Simulation summary

Calculations on a CsNa2Bi(10-11) slab (P-3m1, trigonal) (8.9 Å film) with hybrid DFT (HSE06) yield a theoretical band gap of 0.49 eV.
With DFT (PBEsol), we obtain for a (010) surface slab of CaZr5N6 (about 15 Å thick ({110} on the underlying cubic axes)) a theoretical band gap of 0.00 eV.
With r2SCAN0, we obtain for Cs2Rb2AgAu3S2Se2 (P1) (remark: doubtful: the cells may differ in a second way, such as a distortion that only some of them made, so their differences needn't come from the stated change) a theoretical band gap of 3.35 eV.
With PBEsol+D3(BJ), we obtain for the (100) face of AgCl (silver(I) chloride) (P4_2/mnm, tetragonal) (14.1 Å film) a theoretical band gap of 1.00 eV. When bulk AgCl (Fm-3m) is measured, the band gap is 3.2 eV (298 K).
With hybrid DFT (HSE06), we obtain for RhMnSe4 (P2/m, monoclinic) a theoretical band gap of 0.00 eV.
Calculations on IrCoZn6 (Pmm2, orthorhombic) with hybrid DFT (HSE06) yield a theoretical band gap of 0.00 eV.
With N12, we obtain for BaMnP2O7 (P-1, triclinic) a theoretical band gap of 1.56 eV.
With hybrid DFT (HSE06), we obtain for a LaPdGe2Si(100) slab (I4mm, tetragonal) (8.9 Å film) a theoretical band gap of 0.00 eV.